When a pair made of Ge replacing Si and the C vacancy in 4H-carborundum (4H polytype, charge -1, spin 1/2, on the hexagonal site of C and the hexagonal site of Si, about C1 symmetry) is calculated with PBEsol on HSE06 geometries, the net spin on all the C atoms is 0.33 electrons, the net spin on all the Ge atoms is 0.07 electrons and the net spin on all the Si atoms is 0.60 electrons.